According to HISS, Rh incorporated on the Ga sublattice in IGZO (InGaZnO4) (P2/m) (with its cations ordered, net spin 0 μB at charge +2 and 1 μB at charge +1) (remark: from an extrapolated curve; such barriers missed their lab check, and real ones can be far lower) has a classical activation energy for electron capture at charge +2, from the CC diagram of 0.55 eV.

According to DD-r2SCAN, a N antisite on the Si site in beta-silicon nitride (P63/m) (net spin 1 μB at charge 0 and 0 μB at charge -1, in a metastable form at charge 0) (remark: from an extrapolated curve; such barriers missed their lab check, and real ones can be far lower) has a classical barrier for hole capture at charge state -1 (configuration-coordinate diagram) of 0.65 eV.

According to hybrid DFT (HSE06), an interstitial H atom in 4H-silicon carbide (P63mc) (net spin 1 μB at charge 0 and 0 μB at charge -1, in a metastable form at charge -1) (remark: one charge is never the lowest (negative U); such barriers missed their lab check, and real ones can be far lower) has a classical activation energy for electron capture at charge 0, from the CC diagram of 0.60 eV, a ΔE_b for e⁻ capture (Marcus), initial charge state 0 of 0.55 eV, a classical barrier for hole capture at charge state -1 (configuration-coordinate diagram) of 0.21 eV and a Marcus barrier height for hole trapping at the defect with charge -1 of 0.11 eV.

At the HISS level, the H-vacancy pair (H_i–V_O) in bixbyite indium oxide (net spin 1 μB at charge +2 and 0 μB at charge +1, in a metastable form at charge +1) (remark: one charge is never the lowest (negative U); the pair isn't bound at some charges; the host also self-traps holes; such barriers missed their lab check, and real ones can be far lower) shows a classical barrier for hole capture at charge state +1 (configuration-coordinate diagram) of 1.27 eV.

At the HISS level, Si incorporated on the N sublattice in alpha-gallium nitride (net spin 1 μB at charge 0 and 0 μB at charge -1) (remark: such barriers missed their lab check, and real ones can be far lower) shows a classical activation energy for electron capture at charge 0, from the CC diagram of 0.64 eV, a ΔE_b for e⁻ capture (Marcus), initial charge state 0 of 0.76 eV and a Marcus barrier height for hole trapping at the defect with charge -1 of 0.93 eV.

At the DD-r2SCAN level, Pt incorporated on the Si sublattice in low quartz (silica) (net spin 1 μB at charge -3 and 0 μB at charge -4) (remark: one charge is never the lowest (negative U); an unsure charge correction; one vibration describes it poorly; such barriers missed their lab check, and real ones can be far lower) shows a classical activation energy for electron capture at charge -3, from the CC diagram of 0.01 eV and a ΔE_b for e⁻ capture (Marcus), initial charge state -3 of 0.00 eV.

According to HISS, substitutional Be in diamond cubic silicon (Fd-3m) (net spin 1 μB at charge -1 and 0 μB at charge -2) (remark: from an extrapolated curve; such barriers missed their lab check, and real ones can be far lower) has a classical barrier for hole capture at charge state -2 (configuration-coordinate diagram) of 0.43 eV.

At the DFT (r2SCAN) level, C incorporated on the O sublattice in monoclinic hafnium oxide (P21/c) (on the O site with 3 Hf neighbours at a mean 2.08 Å, net spin 1 μB at charge +5 and 0 μB at charge +4) (remark: it has rearranged away from the named sites; one charge is never the lowest (negative U); one vibration describes it poorly; the carrier changes its orbital on the way; the host also self-traps holes; from an extrapolated curve; such barriers missed their lab check, and real ones can be far lower) shows a classical barrier for hole capture at charge state +4 (configuration-coordinate diagram) of 1.73 eV and a Marcus barrier height for hole trapping at the defect with charge +4 of 0.47 eV.

At the DFT (r2SCAN) level, an interstitial N atom in beta-gallium oxide (net spin 1 μB at charge 0 and 0 μB at charge -1, in a metastable form at charge 0) (remark: the carrier changes its orbital on the way; the host also self-traps holes; from an extrapolated curve; such barriers missed their lab check, and real ones can be far lower) shows a classical barrier for hole capture at charge state -1 (configuration-coordinate diagram) of 0.07 eV.

According to DFT (r2SCAN), Ni incorporated on the Si sublattice in zinc-blende Si0.5Ge0.5 (F-43m) (an ordered alloy, net spin 1 μB at charge -1 and 2 μB at charge -2) (remark: the spin is unsure; the carrier changes its orbital on the way; such barriers missed their lab check, and real ones can be far lower) has a classical activation energy for electron capture at charge -1, from the CC diagram of 0.01 eV and a ΔE_b for e⁻ capture (Marcus), initial charge state -1 of 0.02 eV.

At the HISS level, an interstitial Au atom in α-alumina (R-3c) (net spin 0 μB at charge +1 and 1 μB at charge 0, in a metastable form at charge +1) (remark: one charge is never the lowest (negative U); from an extrapolated curve; such barriers missed their lab check, and real ones can be far lower) shows a classical activation energy for electron capture at charge +1, from the CC diagram of 0.34 eV.

According to HISS, Hg incorporated on the Zr sublattice in monoclinic zirconia (P21/c) (net spin 0 μB at charge 0 and 1 μB at charge -1, in a metastable form at charge -1) (remark: one charge is never the lowest (negative U); such barriers missed their lab check, and real ones can be far lower) has a classical activation energy for electron capture at charge 0, from the CC diagram of 0.00 eV and a ΔE_b for e⁻ capture (Marcus), initial charge state 0 of 0.00 eV.

At the DFT (r2SCAN) level, the Si-N pair (Si_Ge–N_Ge) in diamond-cubic germanium (Fd-3m) (net spin 0 μB at charge +1 and 1 μB at charge 0) (remark: one charge would lose its carrier to a band; the carrier changes its orbital on the way; such barriers missed their lab check, and real ones can be far lower) shows a classical barrier for hole capture at charge state 0 (configuration-coordinate diagram) of 0.15 eV.